First-principles data

Within TASK on r²SCAN geometries, SiGe (F-43m) with Tl on 1.56% of the Si sites (3.7×10²⁰ cm⁻³) (ordered alloy, periodic array of neutral dopants, at the undoped r2SCAN lattice, no spin-orbit coupling) (remark: not checked against measurements) is found to have a VBM shift upon doping, with host-core alignment of 0.159 eV, a spectral weight retained by the valence band edge of 81 %, a fraction of the valence band edge state on thallium of 5.7 %, an E$_{C}$(doped) − E$_{C}$(undoped) with the host cores aligned of 0.026 eV, a CBM spectral weight of 98 % and a Tl contribution to the conduction band minimum of 0.5 %.
InAs (F-43m) with Sc on 1.56% of the In sites (2.8×10²⁰ cm⁻³) (periodic array of neutral dopants, at the undoped r2SCAN+rVV10 lattice, no spin-orbit coupling) was studied in r2SCAN (remark: not checked against measurements), where its VBM shift upon doping, with host-core alignment equals -0.033 eV, its spectral weight retained by the valence band edge equals 97 %, its fraction of the valence band edge state on scandium equals 1.3 %, its E$_{C}$(doped) − E$_{C}$(undoped) with the host cores aligned equals 0.049 eV, its CBM spectral weight equals 97 % and its Sc contribution to the conduction band minimum equals 0.3 %.
Within r2SCAN, F-43m BAs with [C_B] = 1.1×10²¹ cm⁻³ (3.12% of B sites) (periodically doped with neutral impurities, r2SCAN cell parameters from before doping, excluding SOC) (remark: not checked against measurements) is found to have a VBM shift upon doping, with host-core alignment of -0.069 eV, a spectral weight retained by the valence band edge of 99 %, a fraction of the valence band edge state on carbon of 1.5 %, an E$_{C}$(doped) − E$_{C}$(undoped) with the host cores aligned of -0.120 eV, a CBM spectral weight of 91 % and a C contribution to the conduction band minimum of 6.0 %.
Within TASK on r²SCAN geometries, iodine-doped cubic ZnS (space group F-43m), 1.56% S-site substitution, 4.0×10²⁰ cm⁻³ (periodically doped with neutral impurities, r2SCAN cell parameters from before doping, excluding SOC) (remark: not checked against measurements) is found to have a VBM shift upon doping, with host-core alignment of -0.013 eV, a spectral weight retained by the valence band edge of 98 %, a fraction of the valence band edge state on iodine of 0.7 %, an E$_{C}$(doped) − E$_{C}$(undoped) with the host cores aligned of -0.056 eV, a CBM spectral weight of 96 % and an I contribution to the conduction band minimum of 0.3 %.
Within r2SCAN, N-substituted SiGe (F-43m, 0.926% N occupancy on the Ge site, 2.2×10²⁰ cm⁻³) (chemically ordered alloy, ordered neutral dopants, lattice constants fixed at pristine r2SCAN values, dopant site symmetry 3m, SOC neglected) (remark: not checked against measurements) is found to have a VBM shift upon doping, with host-core alignment of -0.014 eV, a spectral weight retained by the valence band edge of 95 %, a fraction of the valence band edge state on nitrogen of 0.5 %, a difference in valence band edge energy between spin channels (minority minus majority) of -0.011 eV, an E$_{C}$(doped) − E$_{C}$(undoped) with the host cores aligned of -0.013 eV and a CBM spectral weight of 73 %.
HfS$_{2}$, P-3m1 phase, with 5.56% of S replaced by N (1.7 × 10^21 cm^-3) (non-SOC calculation, bulk layered phase, ordered array of charge-neutral dopants, undoped lattice constants from r2SCAN+rVV10) was studied in LAK on r²SCAN+rVV10 geometries (remark: not checked against measurements), where its VBM shift upon doping, with host-core alignment equals -0.029 eV, its spectral weight retained by the valence band edge equals 93 %, its fraction of the valence band edge state on nitrogen equals 0.5 %, its E$_{C}$(doped) − E$_{C}$(undoped) with the host cores aligned equals 0.232 eV, its CBM spectral weight equals 85 % and its N contribution to the conduction band minimum equals 0.7 %.
Within LAK on r²SCAN geometries, ZnO (P63mc) with Cd on 1.39% of the Zn sites (5.9×10²⁰ cm⁻³) (periodic array of neutral dopants, at the undoped r2SCAN lattice, no spin-orbit coupling) (remark: not checked against measurements) is found to have a VBM shift upon doping, with host-core alignment of 0.008 eV, a spectral weight retained by the valence band edge of 99 %, a fraction of the valence band edge state on cadmium of 0.3 %, an E$_{C}$(doped) − E$_{C}$(undoped) with the host cores aligned of -0.015 eV, a CBM spectral weight of 100 % and a Cd contribution to the conduction band minimum of 1.9 %.
Within r²SCAN on r²SCAN+rVV10 geometries, 2H-stacked MoTe$_{2}$ (P63/mmc) in which germanium substitutes for 2.08% of the tellurium atoms (impurity density 5.4×10²⁰ cm⁻³) (non-SOC calculation, bulk layered phase, ordered array of charge-neutral dopants, undoped lattice constants from r2SCAN+rVV10) (remark: not checked against measurements) is found to have a VBM shift upon doping, with host-core alignment of -0.020 eV, a spectral weight retained by the valence band edge of 94 %, a fraction of the valence band edge state on germanium of 0.2 %, an E$_{C}$(doped) − E$_{C}$(undoped) with the host cores aligned of 0.002 eV, a CBM spectral weight of 92 % and a Ge contribution to the conduction band minimum of 0.5 %.
Within LAK on r²SCAN geometries, AlAs (F-43m) with S on 6.25% of the As sites (1.4×10²¹ cm⁻³) (periodic array of neutral dopants, at the undoped r2SCAN lattice, no spin-orbit coupling) (remark: not checked against measurements) is found to have a VBM shift upon doping, with host-core alignment of -0.108 eV, a spectral weight retained by the valence band edge of 93 %, a fraction of the valence band edge state on sulfur of 1.5 %, an E$_{C}$(doped) − E$_{C}$(undoped) with the host cores aligned of -0.062 eV, a CBM spectral weight of 97 % and a S contribution to the conduction band minimum of 4.8 %.
Within LAK on r²SCAN geometries, indium-doped cubic ZnS (space group F-43m), 1.56% Zn-site substitution, 4.0×10²⁰ cm⁻³ (periodically doped with neutral impurities, r2SCAN cell parameters from before doping, excluding SOC) (remark: not checked against measurements) is found to have a VBM shift upon doping, with host-core alignment of 0.003 eV, a spectral weight retained by the valence band edge of 99 %, a fraction of the valence band edge state on indium of 0.2 % and a difference in valence band edge energy between spin channels (minority minus majority) of 0.008 eV.
Within r2SCAN, AlSb (F-43m) with C on 6.25% of the Al sites (1.1×10²¹ cm⁻³) (periodic array of neutral dopants, at the undoped r2SCAN+rVV10 lattice, no spin-orbit coupling) (remark: not checked against measurements) is found to have a VBM shift upon doping, with host-core alignment of 0.018 eV, a spectral weight retained by the valence band edge of 94 %, a fraction of the valence band edge state on carbon of 1.2 %, a difference in valence band edge energy between spin channels (minority minus majority) of 0.013 eV, an E$_{C}$(doped) − E$_{C}$(undoped) with the host cores aligned of 0.003 eV and a CBM spectral weight of 82 %.
Within r2SCAN, F-43m InP with [Ca_In] = 1.2×10²¹ cm⁻³ (6.25% of In sites) (periodic impurity array (q = 0), undoped r2SCAN+rVV10 latt. params., w/o SOC) (remark: not checked against measurements) is found to have a VBM shift upon doping, with host-core alignment of 0.029 eV, a spectral weight retained by the valence band edge of 94 %, a fraction of the valence band edge state on calcium of 2.9 %, an E$_{C}$(doped) − E$_{C}$(undoped) with the host cores aligned of 0.192 eV, a CBM spectral weight of 90 % and a Ca contribution to the conduction band minimum of 0.2 %.
Within r2SCAN, Ta-doped α-Ga$_{2}$O$_{3}$ (R-3c) with 3.12% of the Ga sites substituted (1.3×10²¹ cm⁻³) (dopants neutral and periodically arranged, cell fixed at undoped r2SCAN, Wyckoff site symmetry 1, no SOC) (remark: not checked against measurements; another form is close in energy, and other methods may prefer it) is found to have a VBM shift upon doping, with host-core alignment of -0.063 eV, a spectral weight retained by the valence band edge of 95 %, a fraction of the valence band edge state on tantalum of 0.1 %, a difference in valence band edge energy between spin channels (minority minus majority) of 0.005 eV, an E$_{C}$(doped) − E$_{C}$(undoped) with the host cores aligned of 0.035 eV and a CBM spectral weight of 98 %.
P63mc 4H-SiC with 6.25% Ti occupancy of the C sublattice (3.0×10²¹ cm⁻³) (periodically repeated neutral dopants, k site coordinated by 4 Si, r2SCAN lattice constants of the pristine host, site symmetry m, no SOC) was studied in TASK on r²SCAN geometries (remark: not checked against measurements; the structure may be peculiar to so small a cell), where its VBM shift upon doping, with host-core alignment equals -0.281 eV, its spectral weight retained by the valence band edge equals 73 % and its fraction of the valence band edge state on titanium equals 2.6 %.
Cd-substituted InSb (F-43m, 6.25% Cd occupancy on the In site, 9.0×10²⁰ cm⁻³) (periodic impurity array (q = 0), undoped r2SCAN+rVV10 latt. params., w/o SOC) was studied in HSE06 on r²SCAN geometries (remark: not checked against measurements), where its VBM shift upon doping, with host-core alignment equals 0.109 eV, its spectral weight retained by the valence band edge equals 98 %, its fraction of the valence band edge state on cadmium equals 1.8 %, its E$_{C}$(doped) − E$_{C}$(undoped) with the host cores aligned equals 0.117 eV, its CBM spectral weight equals 98 % and its Cd contribution to the conduction band minimum equals 2.1 %.
Within HSE06 on r²SCAN geometries, AlAs (F-43m) with Be on 3.12% of the Al sites (6.8×10²⁰ cm⁻³) (periodic array of neutral dopants, at the undoped r2SCAN lattice, no spin-orbit coupling) (remark: not checked against measurements) is found to have a VBM shift upon doping, with host-core alignment of 0.106 eV, a spectral weight retained by the valence band edge of 99 %, a fraction of the valence band edge state on beryllium of 0.9 %, an E$_{C}$(doped) − E$_{C}$(undoped) with the host cores aligned of 0.068 eV, a CBM spectral weight of 100 % and a Be contribution to the conduction band minimum of 0.9 %.
Within TASK on r²SCAN+rVV10 geometries, Ge_In-substituted γ-InSe (R3m) at an Ge fraction of 3.12% on the In site, 5.3×10²⁰ cm⁻³ (bulk, supercell with neutral dopants, site next to 3 Se and 1 In in the upper (+z) half-layer, fixed undoped r2SCAN+rVV10 lattice, Wyckoff site symmetry 3m, spin-orbit coupling omitted) (remark: not checked against measurements; another form is close in energy, and other methods may prefer it) is found to have a VBM shift upon doping, with host-core alignment of -0.015 eV, a spectral weight retained by the valence band edge of 99 %, a fraction of the valence band edge state on germanium of 0.5 % and a difference in valence band edge energy between spin channels (minority minus majority) of 0.015 eV.
Within r2SCAN, Be-substituted AlAs (F-43m, 1.56% Be occupancy on the Al site, 3.4×10²⁰ cm⁻³) (periodically doped with neutral impurities, r2SCAN cell parameters from before doping, excluding SOC) (remark: not checked against measurements) is found to have a VBM shift upon doping, with host-core alignment of 0.052 eV, a spectral weight retained by the valence band edge of 97 %, a fraction of the valence band edge state on beryllium of 0.7 %, an E$_{C}$(doped) − E$_{C}$(undoped) with the host cores aligned of 0.034 eV, a CBM spectral weight of 100 % and a Be contribution to the conduction band minimum of 0.4 %.
Within TASK on r²SCAN geometries, GaN (P63mc) with Sc on 2.78% of the Ga sites (1.2×10²¹ cm⁻³) (periodic array of neutral dopants, at the undoped r2SCAN lattice, no spin-orbit coupling) (remark: not checked against measurements) is found to have a VBM shift upon doping, with host-core alignment of -0.053 eV, a spectral weight retained by the valence band edge of 97 %, a fraction of the valence band edge state on scandium of 0.8 %, an E$_{C}$(doped) − E$_{C}$(undoped) with the host cores aligned of 0.062 eV, a CBM spectral weight of 98 % and a Sc contribution to the conduction band minimum of 0.4 %.
Within LAK on r²SCAN geometries, MgZnO$_{2}$ (Pmc21) with Ga replacing 12.5% of the Zn atoms, i.e. 2.6×10²¹ Ga atoms per cm³ (non-SOC calculation, ordered alloy host at its undoped r2SCAN lattice constants, periodic neutral impurity array) (remark: not checked against measurements) is found to have a VBM shift upon doping, with host-core alignment of -0.115 eV, a spectral weight retained by the valence band edge of 88 %, a fraction of the valence band edge state on gallium of 0.2 %, an E$_{C}$(doped) − E$_{C}$(undoped) with the host cores aligned of -0.194 eV, a CBM spectral weight of 98 % and a Ga contribution to the conduction band minimum of 7.1 %.
Within LAK on r²SCAN geometries, Si$_{3}$Ge in the P-4m2 structure with 12.5% Tl occupancy of the Ge sublattice (1.5×10²¹ cm⁻³) (non-SOC calculation, ordered alloy host at its undoped r2SCAN lattice constants, periodic neutral impurity array) (remark: not checked against measurements) is found to have a VBM shift upon doping, with host-core alignment of 0.381 eV, a spectral weight retained by the valence band edge of 79 %, a fraction of the valence band edge state on thallium of 12 %, an E$_{C}$(doped) − E$_{C}$(undoped) with the host cores aligned of 0.058 eV, a CBM spectral weight of 95 % and a Tl contribution to the conduction band minimum of 6.8 %.
Within r2SCAN, F-43m BAs with [Sn_B] = 2.3×10²¹ cm⁻³ (6.25% of B sites) (periodically doped with neutral impurities, r2SCAN cell parameters from before doping, excluding SOC) (remark: not checked against measurements) is found to have a VBM shift upon doping, with host-core alignment of 0.016 eV, a spectral weight retained by the valence band edge of 92 %, a fraction of the valence band edge state on tin of 6.3 %, an E$_{C}$(doped) − E$_{C}$(undoped) with the host cores aligned of -0.198 eV, a CBM spectral weight of 93 % and a Sn contribution to the conduction band minimum of 9.8 %.
F-43m SiGe with [Mg_Si] = 1.5×10²¹ cm⁻³ (6.25% of Si sites) (non-SOC calculation, ordered alloy host at its undoped r2SCAN lattice constants, periodic neutral impurity array) was studied in TASK on r²SCAN geometries (remark: not checked against measurements), where its VBM shift upon doping, with host-core alignment equals 0.425 eV, its spectral weight retained by the valence band edge equals 77 %, its fraction of the valence band edge state on magnesium equals 2.1 %, its E$_{C}$(doped) − E$_{C}$(undoped) with the host cores aligned equals 0.154 eV, its CBM spectral weight equals 93 % and its Mg contribution to the conduction band minimum equals 0.6 %.
Within LAK on r²SCAN geometries, rutile GeO2 (P42/mnm) with Sb on 6.25% of the Ge sites (2.2×10²¹ cm⁻³) (periodic array of neutral dopants, at the undoped r2SCAN lattice, no spin-orbit coupling) (remark: not checked against measurements) is found to have a VBM shift upon doping, with host-core alignment of -0.107 eV, a spectral weight retained by the valence band edge of 98 %, a fraction of the valence band edge state on antimony of 0.0 %, an E$_{C}$(doped) − E$_{C}$(undoped) with the host cores aligned of -0.164 eV, a CBM spectral weight of 98 % and a Sb contribution to the conduction band minimum of 8.2 %.
Within LAK on r²SCAN geometries, germanium-doped P6₃mc AlN with 1.39% substitution on the aluminum sublattice (6.7×10²⁰ dopant atoms/cm³) (periodically doped with neutral impurities, r2SCAN cell parameters from before doping, excluding SOC) (remark: not checked against measurements) is found to have a VBM shift upon doping, with host-core alignment of -0.003 eV, a spectral weight retained by the valence band edge of 98 %, a fraction of the valence band edge state on germanium of 0.4 % and a difference in valence band edge energy between spin channels (minority minus majority) of 0.018 eV.
Within TASK on r²SCAN geometries, Zn$_{2}$SnO$_{4}$ (P$_{4122}$) doped with 3.1×10^21 cm^-3 Ce on Zn sites (12.5% substitution) (periodic supercell, dopant charge state q = 0, site next to 4 O, undoped r2SCAN cell parameters, SOC not included) (remark: not checked against measurements) is found to have a VBM shift upon doping, with host-core alignment of -0.117 eV, a spectral weight retained by the valence band edge of 83 %, a fraction of the valence band edge state on cerium of 0.5 %, a difference in valence band edge energy between spin channels (minority minus majority) of 0.001 eV, an E$_{C}$(doped) − E$_{C}$(undoped) with the host cores aligned of -0.021 eV and a CBM spectral weight of 84 %.
Ge (Fd-3m) doped with 1.56 at.% substitutional V (6.8×10²⁰ cm⁻³) (regularly spaced neutral dopants, constrained to the pristine r2SCAN cell, no SO coupling, CBM assigned to the L point) was studied in r2SCAN (remark: not checked against measurements), where its VBM shift upon doping, with host-core alignment equals -0.106 eV, its spectral weight retained by the valence band edge equals 81 %, its fraction of the valence band edge state on vanadium equals 9.9 %, its difference in valence band edge energy between spin channels (minority minus majority) equals 0.124 eV, its E$_{C}$(doped) − E$_{C}$(undoped) with the host cores aligned equals 0.090 eV and its CBM spectral weight equals 87 %.
zinc-blende SiC (3C, F-43m) with 3.12% Tl substitution on the C sublattice (1.5×10²¹ dopants/cm³) (periodically doped with neutral impurities, r2SCAN cell parameters from before doping, excluding SOC) was studied in r2SCAN (remark: not checked against measurements), where its VBM shift upon doping, with host-core alignment equals -0.279 eV, its spectral weight retained by the valence band edge equals 80 %, its fraction of the valence band edge state on thallium equals 1.7 % and its difference in valence band edge energy between spin channels (minority minus majority) equals 0.023 eV.
cubic SrTiO3 (Pm-3m) with Y on 3.7% of the Sr sites (6.2×10²⁰ cm⁻³) (periodic array of neutral dopants, at the undoped r2SCAN lattice, no spin-orbit coupling) was studied in r2SCAN (remark: not checked against measurements; forms that distort the whole host were lower), where its VBM shift upon doping, with host-core alignment equals -0.023 eV, its spectral weight retained by the valence band edge equals 99 %, its fraction of the valence band edge state on yttrium equals 0.1 %, its E$_{C}$(doped) − E$_{C}$(undoped) with the host cores aligned equals 0.039 eV, its CBM spectral weight equals 100 % and its Y contribution to the conduction band minimum equals 0.2 %.
InGaZnO$_{4}$ (space group R3m) doped with 3.1×10²¹ cm⁻³ Sb on 25% of the Ga sites (host crystal with unmixed Ga and Zn layers at its undoped r2SCAN lattice constants, regularly spaced neutral dopants on sites with mirror symmetry only, without spin-orbit effects) was studied in TASK on r²SCAN geometries (remark: not checked against measurements), where its VBM shift upon doping, with host-core alignment equals -0.028 eV, its spectral weight retained by the valence band edge equals 82 %, its fraction of the valence band edge state on antimony equals 1.6 %, its E$_{C}$(doped) − E$_{C}$(undoped) with the host cores aligned equals 0.819 eV, its CBM spectral weight equals 69 % and its Sb contribution to the conduction band minimum equals 7.2 %.
GaAs (F-43m) with P on 3.12% of the As sites (6.9×10²⁰ cm⁻³) (periodic array of neutral dopants, at the undoped r2SCAN lattice, no spin-orbit coupling) was studied in r2SCAN (remark: not checked against measurements), where its VBM shift upon doping, with host-core alignment equals -0.013 eV, its spectral weight retained by the valence band edge equals 100 %, its fraction of the valence band edge state on phosphorus equals 1.9 %, its E$_{C}$(doped) − E$_{C}$(undoped) with the host cores aligned equals -0.003 eV, its CBM spectral weight equals 100 % and its P contribution to the conduction band minimum equals 1.8 %.
monoclinic Ga$_{2}$O$_{3}$ (β phase, C2/m) with a substitutional Lu density of 6.3×10²⁰/cm³ (1.67% of the Ga lattice sites) (periodic supercell, dopant charge state q = 0, site next to 6 O, undoped r2SCAN cell parameters, SOC not included) was studied in TASK on r²SCAN geometries (remark: not checked against measurements), where its VBM shift upon doping, with host-core alignment equals -0.008 eV, its spectral weight retained by the valence band edge equals 99 %, its fraction of the valence band edge state on lutetium equals 0.1 %, its E$_{C}$(doped) − E$_{C}$(undoped) with the host cores aligned equals 0.055 eV, its CBM spectral weight equals 98 % and its Lu contribution to the conduction band minimum equals 0.4 %.